Simulation summary

P-1 HfZrO4(001) [baddeleyite (001)] on Cmc21 Rb2S3(010); r2SCAN+rVV10 with HSE06 band edges; valence-band edge of HfZrO<sub>4</sub> above that of Rb<sub>2</sub>S<sub>3</sub>: -2.16 eV; conduction-band edge of HfZrO<sub>4</sub> above that of Rb<sub>2</sub>S<sub>3</sub>: 0.82 eV
AlInAs<sub>2</sub>(100) [zincblende (110)]/InGaAs<sub>2</sub>(112) [zincblende (110)] junction, fit 3; r2SCAN+rVV10 with dielectric-dependent hybrid r2SCAN band edges (remark: not checked against measurements); valence-band edge of AlInAs<sub>2</sub> above that of InGaAs<sub>2</sub>: -0.30 eV; conduction-band edge of AlInAs<sub>2</sub> above that of InGaAs<sub>2</sub>: 0.70 eV
palladium sulfide (101)/boron phosphide (110) junction; r2SCAN+rVV10 with HSE06 band edges; valence-band edge of PdS above that of BP: -0.10 eV; conduction-band edge of PdS above that of BP: -1.17 eV
HgCdTe<sub>2</sub>(100) [zincblende (110)]/indium monosulfide (010) junction; r2SCAN+rVV10 with HSE06 band edges; valence-band edge of HgCdTe<sub>2</sub> above that of InS: 0.67 eV; conduction-band edge of HgCdTe<sub>2</sub> above that of InS: -0.79 eV
copper aluminum ditelluride (110)/cubic strontium zirconate (110) junction; r2SCAN+rVV10 with HSE06 band edges; valence-band edge of CuAlTe<sub>2</sub> above that of SrZrO<sub>3</sub>: 3.16 eV; conduction-band edge of CuAlTe<sub>2</sub> above that of SrZrO<sub>3</sub>: 0.43 eV
AlGaN<sub>2</sub>(110) [wurtzite (10-10)]/Ba<sub>2</sub>Bi<sub>2</sub>O<sub>5</sub>(100) junction; r2SCAN+rVV10 with HSE06 band edges; valence-band edge of AlGaN<sub>2</sub> above that of Ba<sub>2</sub>Bi<sub>2</sub>O<sub>5</sub>: 0.15 eV; conduction-band edge of AlGaN<sub>2</sub> above that of Ba<sub>2</sub>Bi<sub>2</sub>O<sub>5</sub>: 1.81 eV
barium bismuthate (20-1)/nickel bromide (0001) junction; r2SCAN+rVV10 with HSE06 band edges; valence-band edge of BaBiO<sub>3</sub> above that of NiBr<sub>2</sub>: 2.09 eV; conduction-band edge of BaBiO<sub>3</sub> above that of NiBr<sub>2</sub>: -0.60 eV
zinc tin antimonide (110)/HgCdTe<sub>2</sub>(100) [zincblende (110)] junction, fit 2; r2SCAN+rVV10 with dielectric-dependent hybrid r2SCAN band edges (remark: not checked against measurements); valence-band edge of ZnSnSb<sub>2</sub> above that of HgCdTe<sub>2</sub>: 0.54 eV; conduction-band edge of ZnSnSb<sub>2</sub> above that of HgCdTe<sub>2</sub>: 0.36 eV
Fm-3m PbSe(110) on I41/a NbO2(100); r2SCAN+rVV10 with HSE06 band edges; valence-band edge of PbSe above that of NbO<sub>2</sub>: 0.13 eV
Pca21 ZrO2(100) on Fm-3m SrSe(100); r2SCAN+rVV10 with HSE06 band edges; valence-band edge of ZrO<sub>2</sub> above that of SrSe: -2.66 eV; conduction-band edge of ZrO<sub>2</sub> above that of SrSe: -0.10 eV
P63/mmc WS2(0001) on Fm-3m Mg2Sn(111); r2SCAN+rVV10 with HSE06 band edges; valence-band edge of WS<sub>2</sub> above that of Mg<sub>2</sub>Sn: -1.43 eV; conduction-band edge of WS<sub>2</sub> above that of Mg<sub>2</sub>Sn: 0.04 eV
copper indium telluride (110)/zinc telluride (110) junction; r2SCAN+rVV10 with dielectric-dependent hybrid r2SCAN band edges; valence-band edge of CuInTe<sub>2</sub> above that of ZnTe: 0.60 eV
P21/c Ba3As14(001) on Ibam Ba2ZnAs2(010); r2SCAN+rVV10 with HSE06 band edges; valence-band edge of Ba<sub>3</sub>As<sub>14</sub> above that of Ba<sub>2</sub>ZnAs<sub>2</sub>: -0.58 eV; conduction-band edge of Ba<sub>3</sub>As<sub>14</sub> above that of Ba<sub>2</sub>ZnAs<sub>2</sub>: 0.07 eV
triclinic HZO(001) [baddeleyite (001)]/Sr<sub>2</sub>Sn(100) junction; r2SCAN+rVV10 with HSE06 band edges; valence-band edge of HfZrO<sub>4</sub> above that of Sr<sub>2</sub>Sn: -4.54 eV; conduction-band edge of HfZrO<sub>4</sub> above that of Sr<sub>2</sub>Sn: 0.30 eV
sodium chloride (100)/aluminum phosphide (100) junction; r2SCAN+rVV10 with HSE06 band edges; valence-band edge of NaCl above that of AlP: -3.87 eV; conduction-band edge of NaCl above that of AlP: 0.55 eV
rhodium trifluoride (01-12)/monoclinic HZO(001) [ferroelectric hafnia (100)] junction; r2SCAN+rVV10 with HSE06 band edges; valence-band edge of RhF<sub>3</sub> above that of HfZrO<sub>4</sub>: -0.08 eV; conduction-band edge of RhF<sub>3</sub> above that of HfZrO<sub>4</sub>: -2.60 eV